Simulation summary

According to r2SCAN, Fe4Ni5Rh4 (P-1, No. 2) has a cell length a of 3.704 angstrom, a b-axis length of 6.806 angstrom and a lattice parameter c of 6.806 angstrom. According to PET-MAD-S 1.6 (machine-learned potential), N3Sc2Y (Cmcm, No. 63) has a modulus of rigidity (Hill average) of 61.81 GPa, a modulus of elasticity (Hill average) of 161.7 GPa, a Hill-averaged Poisson ratio of 0.308, an isotropic aggregate V_P of 7.304 km s⁻¹, a transverse sound velocity v_t of the polycrystalline aggregate of 3.846 km s⁻¹ and a Debye temperature derived from elastic moduli of 523.5 K. According to optB88-vdW, Pt incorporated on the Zn sublattice (PtZn) in zinc-blende ZnSe (1-in-16 replacement) has a total magnetic moment per cell of 1.998 Bohr magnetons and a maximum local spin moment of 0.803 Bohr magnetons. At the BEEF-vdW level, In incorporated on the Bi sublattice (InBi) in a sheet of BiPd5Se2 (1-in-4 replacement) (remark: doubtful: it includes the strain energy of another functional's geometry) shows a substitution energy E_sub of -0.97 eV. At the r²SCAN+rVV10 level, the (100) MgSe2Zn surface (Pna21, No. 33) (slab thickness = 10.6 Å) shows a surface formation energy of 0.54 J m⁻². At the HSE06 level, Al2Au8Y (C2/m, No. 12) shows a DOS near E_F (about ±0.4 eV) of 0.246 states/eV per atom. According to PBEsol, a neutral vacant Ga site (VGa) (next to 3 P and 1 Sb) in Ga2In4P3Sb3 (P1, No. 1) (relative to the pure elements, supercell of 36 atoms) has an E_f of 1.64 eV. According to PBEsol, CaINSr (R-3m, No. 166) has a modulus of rigidity (Hill average) of 30.83 GPa, a modulus of elasticity (Hill average) of 76.94 GPa, an elastic stiffness constant C11 of 99.99 GPa, an elastic stiffness constant C12 of 34.48 GPa and an elastic stiffness constant C13 of 24.53 GPa. At the rVV10 level, PtPdTe3S (P3m1) shows a modulus of rigidity (Hill average) of 24.59 GPa, a modulus of elasticity (Hill average) of 64.56 GPa, an elastic stiffness constant C11 of 123.7 GPa, an elastic stiffness constant C12 of 49.15 GPa, an elastic stiffness constant C13 of 37.87 GPa and an elastic stiffness constant C33 of 59.73 GPa. At the PBEsol level, a neutral vacant Se site (VSe) (site 1 of 3) in Ge4Se3SnTe2 (Cm, No. 8) (relative to the pure elements, supercell of 30 atoms) shows an E_f of 2.21 eV. At the SOGGA level, the (110) C2N3Zr5 surface (I4/mmm, No. 139) (slab thickness = 6.9 Å) shows a work function of 2.80 eV. At the PBEsol level, Ba2Sc2Sb2P (I4/mmm) shows a DOS near E_F (about ±0.4 eV) of 0.800 states/eV per atom. According to LDA, Ag5Au4In4Ni3 (P-43m, No. 215) (remark: doubtful: it includes the strain energy of another functional's geometry) has an E_f of -0.03 eV/atom. At the TM level, the (001) surface of LaAu4 (I4/mmm) (4.8 Å film) (remark: doubtful: it includes the strain energy of another functional's geometry) shows a surface formation energy of 1.13 J m⁻². According to PBEsol, the (10-10) Ag5Pt surface (P-62m, No. 189) (slab thickness = 4.3 Å) has a surface formation energy of 1.19 J m⁻². According to r2SCAN, Nb3CoRh2 (C2/m) has a volume of 15.1 Å3/atom. At the r²SCAN+rVV10 level, the (010) monoclinic double perovskite NbO6ScSr2 surface (slab thickness = 5.7 Å) (remark: doubtful: it includes the strain energy of another functional's geometry) shows a surface formation energy of 1.38 J m⁻². According to PBEsol, Cs3NaAu2As2 (Pm) has an E_f of -0.44 eV/atom. At the r2SCAN level, a neutral vacant In site (VIn) (site 1 of 2) in In3La2Te6Y (C2/m, No. 12) (relative to the pure elements, supercell of 36 atoms) (remark: doubtful) shows an E_f of 0.40 eV. At the r²SCAN+rVV10 level, In incorporated on the Ti sublattice (InTi) (site 3 of 3) in O7PbTi3 (P21/m, No. 11) (1-in-12 replacement) (remark: doubtful: it includes the strain energy of another functional's geometry) shows a substitution energy E_sub of 6.52 eV. According to HISS, the (110) surface of Ba2AuSb (Fm-3m) (5.7 Å film) has a calculated minimum vertical band gap of 1.220 eV. At the HISS level, the (100) F3InMn surface (C2/m, No. 12) (slab thickness = 21.6 Å) (remark: not the ground state) shows a conduction band minimum below the vacuum level of 2.63 eV. According to r2SCAN, a (110) film of TiRh2Al3 (about 8 Å thick (on the ordered crystal's own axes), with Ru for the outermost Al) (remark: doubtful) has a maximum local spin moment of 2.213 Bohr magnetons. At the PBEsol level, Rh3RuZr4 (Amm2, No. 38) shows an E_f of -0.75 eV/atom. According to PBEsol, Mg incorporated on the Si sublattice (MgSi) in FeB-type titanium monosilicide (Pnma, No. 62) (12.5% Mg doping) has a DOS near E_F (about ±0.4 eV) of 0.548 states/eV per atom. At the r2SCAN level, Pd incorporated on the Ru sublattice (PdRu) in B3Ru2 (P63/mmc, No. 194) (25% Pd doping) shows a DOS near E_F (about ±0.4 eV) of 0.280 states/eV per atom. At the PBEsol level, In substituting for Mg (site 2 of 3) in MgZnO2 (P3m1) (1 in 9) shows a substitution energy E_sub of 3.57 eV. According to r2SCAN, a substitutional Sn atom (SnW) (14-fold site) in β-wolfram (1-in-32 replacement) has a substitution energy E_sub of 1.97 eV. According to BEEF-vdW, the (100) Fe3Ni2Pt surface (Pmma, No. 51) (slab thickness = 3.6 Å) (remark: doubtful: it includes the strain energy of another functional's geometry) has a surface formation energy of 2.15 J m⁻². According to r2SCAN, Ta3As (I-4) has a DOS near E_F (about ±0.4 eV) of 0.543 states/eV per atom. According to optPBE-vdW, PdPt7Sn (Imm2, No. 44) has a volume of 16.3 Å3/atom. At the HSE06 level, Se incorporated on the N sublattice (SeN) in CN (Pnnm, No. 58) (1-in-32 replacement) shows a calculated widest gap in the density of states around E_F of 2.366 eV, a calculated energy gap between occupied and unoccupied states of 2.366 eV, a total magnetic moment per cell of 1 Bohr magnetons and a maximum local spin moment of 0.341 Bohr magnetons.